With GGA-PBEsol, we obtain for a freestanding 0.74-nm-thick (11-20)-oriented thin film of Co in P6_3/mmc, hexagonal (6 atomic layers) a maximum atomic magnetic moment of 1.86 μB, a minimum local magnetic moment (negative if antiparallel to the largest) of 1.58 μB and a summed site magnetic moments Σm_i per 12-atom cell of 20.20 μB.
Calculations on a freestanding 1.1-nm-thick (100)-oriented thin film of Mo in Im-3m, cubic (7 atomic layers, with 10.1 Cl atoms/nm² adsorbed in an ordered layer on the top face) with r²SCAN (remark: its moments are unsure; a lower magnetic state may have been missed) yield a maximum atomic magnetic moment of 0.00 μB.
With r²SCAN, we obtain for a free-standing 0.84 nm thick (110) film of RuAl in Pm-3m (4 atomic layers) (remark: magnetic here, unlike the bulk, perhaps spuriously; functionals differ widely on its moments) a maximum atomic magnetic moment of 0.35 μB, a minimum local magnetic moment (negative if antiparallel to the largest) of -0.01 μB and a summed site magnetic moments Σm_i per 8-atom cell of 0.84 μB.